Calculated properties

Within DFT-r2SCAN, a (1-10)-oriented surface of Al3Ca8 in No. 2 (top layer Ca, then Ca and Ca2Al2) is found to have an outward relaxation of surface Ca atoms relative to the slab center of -0.16 Å.

Within r²SCAN+rVV10, a (110)-oriented surface of cubic tin(II) telluride (top layer SnTe, then SnTe) is found to have an outward relaxation of surface Te atoms relative to the slab center of -0.04 Å and an outward relaxation of surface Sn atoms relative to the slab center of -0.16 Å.